Simulation summary

r²SCAN+rVV10 predicts that HgCs4P2S8 in P-1 has a mean Bader charge (Cs) of 0.82 e, a mean Bader charge (Hg) of 0.55 e, a mean Bader charge (P) of 1.63 e and a mean Bader charge (S) of -0.89 e.
r²SCAN+rVV10 gives V2MoSe6 in C2/m a mean Bader charge (V) of 1.38 e, a mean Bader charge (Mo) of 1.03 e and a mean Bader charge (Se) of -0.63 e.
r2SCAN gives Mo8Cr in I4/mmm a mean Bader charge (Mo) of -0.03 e and a mean Bader charge (Cr) of 0.27 e.
r²SCAN+rVV10 gives C26H30I6N4S2 in P-1 a mean Bader charge (C) of 0.14 e, a mean Bader charge (H) of 0.05 e, a mean Bader charge (N) of -1.25 e, a mean Bader charge (S) of 0.61 e and a mean Bader charge (I) of -0.25 e.
r2SCAN predicts that PtNi3Si2 in P4mm has a mean Bader charge (Ni) of -0.18 e, a mean Bader charge (Pt) of -1.05 e and a mean Bader charge (Si) of 0.79 e.
r2SCAN gives AgNi4Sc in F-43m a mean Bader charge (Sc) of 1.62 e, a mean Bader charge (Ni) of -0.34 e and a mean Bader charge (Ag) of -0.28 e.
r²SCAN+rVV10 gives HfSiTe in P4/nmm a mean Bader charge (Hf) of 1.63 e, a mean Bader charge (Si) of -0.69 e and a mean Bader charge (Te) of -0.94 e.
r2SCAN gives PaRb2CsO4 in C2/m a mean Bader charge (Cs) of 0.81 e, a mean Bader charge (Rb) of 0.82 e, a mean Bader charge (Pa) of 2.84 e and a mean Bader charge (O) of -1.32 e.